Simulation summary

r2SCAN+rVV10 predicts that monoclinic Cu2SiS3 (010) with a cubic C (110) overlayer has an interface separation energy of 1.55 J/m^2 and an interface dipole of 0.22 eV.
r2SCAN+rVV10 gives P4/nmm WO3(001) on P4/nmm CaHBr(001) an interface separation energy of 0.35 J/m^2 and an interface dipole of -0.56 eV.
r2SCAN+rVV10 gives Ni (111) bonded to rutile-type TiO2 (110) (remark: this method failed a lab check: a work of adhesion's change between two substrates) a work of interfacial separation per unit area of 1.11 J/m^2, a Wad (capped at 2γ_metal) of 1.11 J/m^2 and an angle of contact of 123 degrees. As measured, Ni on TiO2 has a work of adhesion of 1.76 J/m² (liquid metal, sessile drop).
r2SCAN+rVV10 gives Cu (111) bonded to α-silicon nitride-type Si3N4 (10−10) (remark: this method failed its lab check) a work of interfacial separation per unit area of 1.70 J/m^2, a Wad (capped at 2γ_metal) of 1.70 J/m^2 and an angle of contact of 95 degrees.